GGA-PBEsol run on diiron arsenide (P4/nmm, No. 129), (0 0 1) surface, 17.3 Å thick film finished: density of states within about 0.2 eV of the Fermi level = 0.901 states/eV per atom, spin polarisation near the Fermi level = -59.21 %, largest spin moment on one atom = 2.486 μB
GGA-PBEsol run on WMo2 (P-3m1, No. 164), (10-10) surface, 3.8 Å thick film finished: density of states within about 0.2 eV of the Fermi level = 1.090 states/eV per atom